With DFT-r2SCAN, we obtain for a Zn atom (bonded to 5 O; 2.77 Å from the defect) at interstitial H (charge +1; as a hydroxyl; nearest metals Ga at 2.4 Å, Zn at 2.8 Å, In at 2.8 Å, In at 3.4 Å and In at 3.5 Å) in amorphous In-Ga-Zn oxide (In:Ga:Zn = 2:3:1) (remark: not checked against measurements; a learned potential made the glass; without the cell's charged background, about 0.2 eV higher per unit of positive charge; with the core hole its sign may differ) an initial-state Zn 1s core-level binding energy shift relative to the Zn average in the defect-free film of 0.74 eV and a Zn 1s binding energy shift in the initial-state approximation, relative to the same atom without the defect of 0.57 eV.

Calculations on an O atom (bonded to C, and to Ru of the surface) of intact adsorbed MeCHO on O(2×2)/Ru(0001) surface with hcp-site O at 1/4 ML coverage (adsorbed at a surface density of 0.99 × 10¹⁴ per cm²) with r2SCAN ΔSCF on r2SCAN+rVV10 geometries yield an O 1s binding energy (referenced to the Fermi level, calibrated to one measured line) of 532.08 eV.

Calculations on the reaction [C6H6N]* + HfCp2Cl2 → Cl* + [C6H6N]Hf(C5H5)2Cl (HfCp2Cl2 = dichlorobis(cyclopentadienyl)hafnium) at a full inhibitor layer of aniline (bound by aniline → C6H6N* + ½ H2; 5.4 per nm²), less one molecule per cell, on Cu (111), bare (simulation cell cross-section 1.48 nm²) with r2SCAN+rVV10 (remark: not checked against measurements; a surface atom is drawn up, over an unknown barrier) yield a reaction energy from the separated reactants to the adsorbed products of 1.13 eV and a reaction energy between isolated reactants and isolated products of 2.30 eV.

Calculations on SiOC(CH3)(CHC(CH3)(O))(a) fragmentation to acac(a) + Si(a) on (211)-oriented rhodium (acac: acetylacetonate) with harmonic transition-state theory on r2SCAN+rVV10//rev-vdW-DF2 (remark: the same calculation in rev-vdW-DF2 missed its lab check on barriers; the slab's lower magnetic state isn't used) yield a log10(kf/s⁻¹) at 200 °C of 2.9, a log10(kf/s⁻¹) at 300 °C of 4.7, a log10(kf/s⁻¹) at 400 °C of 6.0 and a log10 kb (s⁻¹ per site, unit coverages) at 300 °C of 6.8.

Calculations on loss of one F atom from adsorbed WF3 to the surface, forming WF2* and F*, on Si-terminated WSi2(112) in the tetragonal phase with RPBE//rev-vdW-DF2 (remark: further bonds break past the saddle) yield a barrier height from the adsorbed reactant to the transition state of 0.00 eV.

Calculations on the reaction O-H* + Mo(NtBu)2(NMe2)2 → O-Mo(NtBu)2(NMe2)* + HNMe2 (Mo(NtBu)2(NMe2)2 = bis(tert-butylimido)bis(dimethylamido)molybdenum) at a full inhibitor layer of (dimethylamino)trimethylsilane (bound by SiMe3(NMe2) + H* → SiC3H9* + C2H7N; 2.7 per nm²), less one molecule per cell, on amorphous Al2O3 film surface with an areal OH density of 7.2/nm² (simulation cell cross-section 1.11 nm²) with optB88-vdW//r2SCAN+rVV10 (remark: not checked against measurements; crowded by its periodic images; from a constrained structure, not a true saddle; one patch of a glass that a learned potential made; the slab has a lower form; the true top may be higher) yield an Ea from the adsorbed state of 0.96 eV.

With r2SCAN+rVV10//rev-vdW-DF2, we obtain for CH adsorbed on the (010) surface of NiSi with mixed Ni/Si termination (lattice parameters b < a < c) (remark: the same calculation in rev-vdW-DF2 missed its lab check) a formation energy (reference species: CH4(g), H2(g)) of 0.85 eV.

Calculations on the reaction Ru(tmm)(CO)3 → C7H5O3Ru* + H* (by C-H scission; Ru(tmm)(CO)3 = tricarbonyl(trimethylenemethane)ruthenium) at a full inhibitor layer of butanethiol (bound by BuSH → C4H9S* + ½ H2; 5.9 per nm²) on bare Mo(110) (1.54 nm² cell, gas at 10 Pa) with transition-state theory on optB88-vdW//r2SCAN+rVV10 (remark: not checked against measurements; from a constrained structure, not a true saddle; the final products' energy is unknown; the inhibitors move aside, over an unknown barrier; with estimated vibrations) yield a common logarithm of the net per-site reaction rate in s⁻¹ at 150 °C, competition from other reactions ignored of -42.5, a common logarithm of the net per-site reaction rate in s⁻¹ at 250 °C, competition from other reactions ignored of -35.0 and a common logarithm of the net per-site reaction rate in s⁻¹ at 350 °C, competition from other reactions ignored of -29.8.

Calculations on the aqueous equilibrium [Zn(HSO4)(H2O)5]⁺ ⇌ [Zn(SO4)(H2O)5] + H⁺ (ligand, in any protonation state: sulfate) with DLPNO-CCSD(T)/CBS//B3LYP-D4 plus ωB97M-V/SMD solvation with no outer waters and a literature proton hydration energy (remark: the same calculation in ωB97M-V/SMD missed its lab check; the method's mean absolute error on like measurements is 4.4 log units) yield a dissociation constant (pKa, 25 °C) of -1.4.

Calculations on an O atom (in C6MoO6; bonded to C; 5.1 Å above the adsorbate-free surface's top heavy atom) of reacted Mo(CO)6 (turned into C6H2MoNO6 (with NH2 from the slab, on Si)) on amorphous Si3N4 bearing 4.3 NH2 groups and 4.3 NH groups per square nanometer (adsorbed at a surface density of 0.86 × 10¹⁴ per cm²) with r2SCAN ΔSCF on r2SCAN+rVV10 geometries (remark: not checked against measurements; one small patch, and a learned potential made the glass; the surface is metastable, as it has a lower form; other products may be lower) yield a core-level O 1s binding-energy shift (relative to O bonded to C in gaseous hexacarbonylmolybdenum) of -3.00 eV, an initial-state part of the O 1s shift (relative to O bonded to C in gaseous hexacarbonylmolybdenum) of -2.04 eV and a final-state (screening) part of the O 1s shift (relative to O bonded to C in gaseous hexacarbonylmolybdenum) of -0.96 eV.

With RPBE//rev-vdW-DF2, we obtain for the surface reaction SiH2F_ads → SiH2_ads + F_ads on single-crystal W(110) (remark: not checked against measurements) a ΔrE for separately adsorbed species of 0.38 eV.

Calculations on polar orthorhombic HfO2 (space group Pca2_1) with 6.25% of the cations replaced by La and 3.12% of the anions replaced by F (stress-free, single Hf30La2O62F2 special quasirandom structure, lowest-barrier path found without constraints for polarization reversal in 32 formula units) with DFT (LDA) (remark: not checked against measurements) yield a ferroelectric switching barrier of 51.0 meV per formula unit.

Calculations on an O atom (in CO2; bonded to C) of reacted CO2 (inserted into a surface Si-O bond) on am-SiO2 with a surface OH concentration of 4.1 per nm² (adsorbed at a surface density of 0.69 × 10¹⁴ per cm²) with r2SCAN on r2SCAN+rVV10 geometries (remark: one small patch, and a learned potential made the glass; the surface is metastable, as it has a lower form; other products may be lower) yield a Q_Bader of O (ground state) of -1.20 e, a Bader charge of O with the core hole (hole charge included) of -0.67 e and a screening electrons gained by the adsorbate with the core hole (Bader count, which overstates charge transfer) of 0.29.

Calculations on an unsupported (011) nanosheet comprising 8 cationic layers of orthorhombic Pca21-HfO2 (polar along c, added F⁻/H⁺ ion pairs at 1 per 37 Å² cell, anion on the positive face and cation on the negative) with PBEsol on r2SCAN+rVV10 geometries (remark: not checked against measurements) yield a surface energy (mean of both faces, relative to the crystal and free HF at 0 K) of 1.0 J m-2, a relative energy ΔE taking the bulk m-phase (P21/c) and isolated HF at 0 K as zero of 357.4 meV per cation and an energy of the uncleaved crystal above the bulk monoclinic phase (space group P21/c) of 60.0 meV per cation.

Calculations on the aqueous HF + Ta(O)(OH)2(OTa(O)(OH)2) reaction that gives Ta(O)F(OH)2 + Ta(O)(OH)3 (un-ionized molecules at 1 M in pure water, without explicit solvation) with LC-ωPBE-D3(BJ)/SMD//B3LYP-D4 (remark: checked against only a few measurements; the continuum hydrates HF too weakly) yield a G(products) − G(reactants) at 25 °C of -27.6 kJ mol⁻¹.

With RPBE, we obtain for the stack of fcc iridium (111) topped by MoSi2 (110) in its C11b phase (layers bottom-up, 3:1 surface cells, max. strain 2.2%, close-packed directions parallel) (remark: the same calculation in r2SCAN missed its lab check; an idealized interface) a work of adhesion of MoSi2 on Ir of 3.93 J m-2.

Calculations on AbC AcB-stacked antiparallel bilayer SnS2 (site letters run upward, anions uppercase, external field D/ε0 measured along the upward normal, nuclei fixed, step = V_above − V_below in vacuum once the external field's own potential is taken out) with rev-vdW-DF2 (remark: not checked against measurements) yield a ΔV at D/ε0 = 2 V/nm of 1987.5 mV.

With r2SCAN with semicore states, we obtain for an O atom (bonded to 2 In and 2 Ga at 2.01 to 2.34 Å) in amorphous InGaZnO4 (cooled at 3 K/ps) (defect-free, quenched sample 8) (remark: such values missed their lab check; a learned potential made the glass) an electric quadrupole coupling constant C_Q of the O-17 nucleus of -1.78 MHz.

Calculations on a Ga atom (with a share of the trapped electrons; neighbours O at 1.86, 1.89 and 1.90 Å; nearest metal In at 2.59 Å; 2.46 Å from the defect) at interstitial H (charge -1; as a hydroxyl; nearest metals Ga at 2.5 Å, In at 2.6 Å, In at 2.9 Å, Ga at 3.0 Å and In at 3.1 Å) in amorphous indium gallium oxide with an atomic In:Ga ratio of 3:1 with HSE06 ΔSCF on r2SCAN geometries (remark: not checked against measurements; a learned potential made the glass; metals trap two of the electrons, and in HSE06 such forms are almost never as stable as charge +1; without the cell's charged background, about 0.2 eV higher per unit of positive charge) yield a ΔBE(Ga 2p) relative to the Ga mean in the defect-free film of -0.16 eV.

Calculations on the reaction in which H2O2 oxidizes the Si-Si bond of the silicon model cluster Si(SiH3)2F-SiH3 in water (3 additional explicit water molecules, 1 M etchant, stepwise oxidation) with ωB97M-V/C-PCM//B3LYP-D4 (remark: this method missed its lab check) yield an overall free-energy barrier ΔG‡ (25 °C, largest climb from the reactants or any earlier minimum) of 84.1 kJ mol⁻¹ and a per-bond log10 TST rate (rate in s⁻¹) for 1 M etchant at T = 25 °C of -1.9.

Calculations on an O atom (bonded to 2 In and 2 Zn; 3.41 Å from the defect) at an O vacancy holding one H (charge -1; as H on metal; the missing O was bonded to 1 In and 2 Ga; nearest metals Zn at 1.7 Å, In at 1.8 Å, In at 2.3 Å, In at 2.4 Å and Ga at 3.5 Å) in amorphous In-Ga-Zn oxide (In:Ga:Zn = 4:1:1) with LAK on r2SCAN geometries (remark: such values missed their lab check; a learned potential made the glass; metals trap two of the electrons, and in HSE06 such forms are almost never as stable as charge +1) yield an electric quadrupole coupling constant C_Q of the O-17 nucleus of 2.49 MHz.

With scalar-relativistic PBE0, we obtain for a free pair of neutral rhodium and lead atoms (lowest state found, referenced to the free atoms) (remark: not checked against measurements) a V(r = 0.4 Å) of 8229.5 eV, a V(r = 0.45 Å) of 5747.4 eV, a V(r = 0.5 Å) of 4140.9 eV, a V(r = 0.6 Å) of 2305.4 eV, a V(r = 0.7 Å) of 1333.9 eV and a V(r = 0.8 Å) of 788.7 eV.

Calculations on interstitial H in amorphous In-Ga-Zn oxide (In:Ga:Zn = 1:3:6) (154-atom sample no. 4, Fermi level at the conduction band minimum, against ½H2) with DFT-HSE06 (remark: a learned potential made the glass; not checked against measurements; includes a lasting rearrangement of the glass) yield a minimum E_form over sites (q = -1, hydroxyl next to 2 trapped electrons) of -1.05 eV.

Calculations on the reaction AlH(CH3)F* → AlH(CH3)* + F* on Al/Rh-terminated RhAl(110) with harmonic transition-state theory on optB88-vdW//rev-vdW-DF2 (remark: the same calculation in rev-vdW-DF2 missed its lab check on barriers; the saddle has no imaginary mode on a rigid slab) yield a log10(kf/s⁻¹) at 200 °C of 2.6, a log10(kf/s⁻¹) at 300 °C of 4.4, a log10(kf/s⁻¹) at 400 °C of 5.7 and a log10 γ at 300 °C, γ = reaction probability per gas-surface collision of 0.0.